Simulation summary

compound & symmetry & system & functional & remark & result \\
\hline
α-Al2O3 & R-3c & F on O's site next to Hf on Al's site, charge +1, spin 1/2, about C1 symmetry, nucleus: O with 4 Al at 1.83 to 2.01 Å, 3.48 Å from the atom with the most spin & r2SCAN on HSE06 geometries & - & CQ(¹⁷O) 2.01 MHz; net spin within the atom's Voronoi cell 0.017 electrons \\
monoclinic HfO2 & P21/c & La on Hf's site next to W on Hf's site, charge +2, spin 1/2, about C1 symmetry, nucleus: O with 3 Hf at 2.04 to 2.14 Å, 2.83 Å from the atom with the most spin & PBEsol on HSE06 geometries & the sign means little, as η is near 1 & CQ(¹⁷O) 0.51 MHz \\
monoclinic ZrO₂ & - & Ge at the Zr position adjacent to Ge at the Zr position (Ge(Zr)–Ge(Zr)), charge -1, spin 1/2, about C1 symmetry, nucleus: O with 1 Ge at 1.84 Å and 2 Zr at 2.07 to 2.15 Å, 1.84 Å from the atom with the most spin & r2SCAN on HSE06 geometries & this charge is never the stable one & CQ(¹⁷O) -3.63 MHz; net spin within the atom's Voronoi cell 0.080 electrons \\